First-principles data

When an interstitial hydrogen atom next to a vacant arsenic site in zinc-blende gallium(III) arsenide [F-43m, #216] (charge +1, spin 1/2, about Cs symmetry, nucleus: As with 4 Ga at 2.45 Å, 6.22 Å from the atom with the most spin) is calculated with PBEsol on HSE06 geometries (remark: this charge is never the stable one; the isotropic part lacks core polarization; in a test radical the isotropic part was over 25% off the all-electron value), the A_iso(⁷⁵As) is 54.7 MHz and the b(⁷⁵As) (anisotropic hf term, A∥ = a + 2b) is 4.81 MHz.